{"formula": "(010)-oriented CdDyCsTe₃ surface", "sg": "Cmcm", "xc": "r2SCAN+rVV10", "remark": "may be polar", "γ_surf [J/m²]": 0.6}
{"formula": "Zn₁₇MgY", "sg": "R3m", "xc": "r2SCAN+rVV10", "elongation of the Wulff polyhedron": 1, "flatness of the Wulff construction": 1.016, "largest {hkl} Wulff area fraction [%]": 27, "Wulff-averaged surface energy [J/m²]": 1.23, "ΔE_f (5 nm particle) [eV atom⁻¹]": -0.008, "sphericity of the equilibrium crystal shape": 0.97}
{"formula": "SrAlGeH", "sg": "P3m1", "xc": "r2SCAN+rVV10", "compression modulus [GPa]": 55}
{"formula": "AgRuLa₄", "sg": "F4̄3m", "xc": "r2SCAN", "density ρ [g/cm3]": 7.28, "energy above the convex hull of competing phases [meV atom⁻¹]": 19, "atomisation energy per atom [eV atom⁻¹]": 4.41, "N(E_F) [per eV per atom]": 0.92}
{"formula": "α-PbGe₄O₉", "observed": "PbGe4O9 (otjisumeite): density 5.77 g/cm³ (single crystal, calculated from X-ray cell)", "xc": "r2SCAN", "density ρ [g/cm3]": 5.93, "energy above the convex hull of competing phases [meV atom⁻¹]": 23, "atomisation energy per atom [eV atom⁻¹]": 4.87}
{"formula": "(112̄0)-oriented TiMgSr₃O₆ surface", "sg": "R3̄c", "xc": "r2SCAN", "IP [eV]": 3.6}
{"formula": "MoSbOF9", "sg": "P21/c", "xc": "r2SCAN+rVV10", "density ρ [g/cm3]": 3.96, "energy above the convex hull of competing phases [meV atom⁻¹]": -8, "atomisation energy per atom [eV atom⁻¹]": 4.18}
{"formula": "ZnPdSr", "sg": "Imma", "case": "no spin", "xc": "r2SCAN", "volume per atom [Å³ per atom]": 21}
{"formula": "Al₇In₈Cu₁₆BiSe₁₆S₁₆", "sg": "P1", "xc": "r2SCANh", "density ρ [g/cm3]": 4.92, "energy above the convex hull of competing phases [meV atom⁻¹]": 50}
{"formula": "Fe₄Mn₃LaO₁₂", "sg": "Im3̄", "xc": "r2SCAN+U", "ΔE_f [eV atom⁻¹]": -2.1}
{"formula": "(101̄0)-oriented MgCsCl₃ surface", "sg": "P6₃/mmc", "xc": "r2SCAN+rVV10", "IP [eV]": 6.5}
{"formula": "Zn₃CdHg₄Mg₈S₁₆", "sg": "I4̄m2", "xc": "r2SCANh", "volume per atom [Å³ per atom]": 23}
{"formula": "Ga₄Ca₃O₉", "sg": "P1̄", "xc": "HSE06", "calculated VBM–CBM gap [eV]": 4.7}
{"formula": "Al₂SeO₆", "sg": "P4₂/mnm", "case": "ion: O, by: vacancy, directions: 1", "xc": "a search for hops corrected in HSE06 (with a learned potential, which alone relaxed some or all structures)", "remark": "here with no correction for the supercell's size", "O vacancy migration barrier along the lowest-energy path (HSE06) [eV]": 1.98}
{"formula": "CoMn2O4", "sg": "I41/amd", "case": "element: Mn", "xc": "PBEsol+U+V (U and V by linear response)", "largest atomic magnetic moment from PBEsol+U+V [Bohr magnetons]": 3.38}
{"formula": "Ir₂MnTi", "sg": "P4/mmm", "xc": "r2SCAN", "G [GPa]": 110, "Young modulus [GPa]": 286}